First-principles data

* cubic Ba₃GeO₅ (P-43m): DFT-PBEsol Poisson's ratio (Hill average) 0.357, longitudinal speed of sound in a polycrystal 4.475 km/s, transverse speed of sound in a polycrystal 2.107 km/s, elastic Debye temperature 265.9 K